Computed values

transition-state theory on optB88-vdW//r2SCAN+rVV10 run on bare Ru(0001) slab, reaction Si(OH)(OtBu)3 → C12H27O4Si* + H* (by O-H scission; Si(OH)(OtBu)3 = tris(tert-butoxy)(hydroxy)silane) at a full inhibitor layer of aniline (bound by aniline → C6H6N* + ½ H2; 1.9 per nm²), 1.57 nm² supercell, gas pressure 10 Pa (remark: not checked against measurements; with estimated vibrations) finished: Arrhenius activation energy for reaction from the adsorbed state (250 °C) = 0.65 eV, log10 of the surface reaction rate constant relative to the adsorbed state, k in s⁻¹, T = 250 °C = 7.2, lg(k_rev/s⁻¹), T = 250 °C = 7.4, log10 of the reaction probability per surface collision at 250 °C = 0.0
rev-vdW-DF2//r2SCAN+rVV10 run on bare Cu(111) slab, reaction [C4H3S]* + Ru(tmm)(CO)3 → [C4H3S]Ru(tmm)(CO)2* + CO (Ru(tmm)(CO)3 = tricarbonyl(trimethylenemethane)ruthenium) at a full inhibitor layer of thiophene (bound by thiophene → C4H3S* + ½ H2; 4.7 per nm²), supercell area of 1.48 nm² (remark: not checked against measurements; other bonds change too) finished: ΔE_r for non-interacting reactants going to non-interacting products = 1.72 eV